Calculated properties

bare (100) face of TiN, surface Ti atom (bonded to 5 N, and to O of the adsorbate; 0.1 Å above the adsorbate-free surface's top heavy atom; one of 2 alike) beside intact adsorbed MoO2Cl2, coverage 0.86 per nm² / r2SCAN on r2SCAN+rVV10 geometries / Q_Bader of Ti (ground state) 1.90 e / q_Bader(Ti) with the core hole (hole charge included) 1.55 e